First-principles data

Within r2SCAN+rVV10, one Kr atom in amorphous HfAl2O5 (at one cell's lowest site, centred 0.84 Å from the nearest atom of the undisturbed glass, closest contact Kr to O 2.70 Å, at rest) (remark: a learned potential made the glass; bonds of the glass change) is found to have a harmonic wavenumber ν̃ of the highest-frequency guest mode in a rigid glass matrix of 180 1/cm, a 2nd highest harmonic vibrational wavenumber of the guest in the rigid glass of 140 1/cm and an ω_harm of the guest (3rd highest mode, fixed host) of 80 1/cm.

One He atom in amorphous Y2Si2O7 (at one cell's lowest site, centred 2.51 Å from the nearest atom of the undisturbed glass, closest contact He to O 2.54 Å, at rest) was studied in r2SCAN+rVV10 (remark: a learned potential made the glass), where its harmonic wavenumber ν̃ of the highest-frequency guest mode in a rigid glass matrix equals 280 1/cm, its 2nd highest harmonic vibrational wavenumber of the guest in the rigid glass equals 270 1/cm and its ω_harm of the guest (3rd highest mode, fixed host) equals 180 1/cm.

Within r2SCAN+rVV10, one HF molecule in vitreous GeS2 (at one cell's lowest site, centred 3.04 Å from the nearest atom of the undisturbed glass, closest contacts H to S 2.14 Å and F to S 3.04 Å, at rest) (remark: a learned potential made the glass) is found to have a harmonic wavenumber ν̃ of the highest-frequency guest mode in a rigid glass matrix of 3490 1/cm, a 2nd highest harmonic vibrational wavenumber of the guest in the rigid glass of 590 1/cm, an ω_harm of the guest (3rd highest mode, fixed host) of 480 1/cm, a 4th highest harmonic frequency from the guest-only partial Hessian of 150 1/cm, a 5th highest harmonic frequency from the guest-only partial Hessian of 100 1/cm and a 6th highest harmonic frequency from the guest-only partial Hessian of 80 1/cm.

One He atom in vitreous TiSi2O6 (energetically preferred site in one glass model, centered 2.76 Å from the nearest atom of the unperturbed network, closest approach He–O at 2.84 Å, guest at rest) was studied in r2SCAN+rVV10 (remark: a learned potential made the glass; bonds of the glass change; counted from a lower form of the glass), where its harmonic wavenumber ν̃ of the highest-frequency guest mode in a rigid glass matrix equals 180 1/cm, its 2nd highest harmonic vibrational wavenumber of the guest in the rigid glass equals 90 1/cm and its ω_harm of the guest (3rd highest mode, fixed host) equals 70 1/cm.

One Kr atom in amorphous GeSe2 (at one cell's bottleneck, centred 2 Å from the nearest atom of the undisturbed glass, closest contact Kr to Se 3.25 Å, at the transition state) was studied in r2SCAN+rVV10 (remark: a learned potential made the glass; one of the path's saddles is unconfirmed, so the barrier may be too low), where its harmonic wavenumber ν̃ of the highest-frequency guest mode in a rigid glass matrix equals 130 1/cm and its 2nd highest harmonic vibrational wavenumber of the guest in the rigid glass equals 80 1/cm.